First-principles data

Formula	Symmetry	Functional	Formation enthalpy [eV/atom]
tetragonal lithium magnesium palladium antimonide (LiMg2Pd2Sb2)	P-4m2, no. 115	DFT-r2SCAN	-0.67
rhombohedral BaTa2O3(AsO4)2	R32, no. 155	DFT-r2SCAN	-2.45
BaCuP	P-6m2	DFT-r2SCAN	-0.89
Sillén-type BaBiO2Br	-	r2SCAN+rVV10	-2.19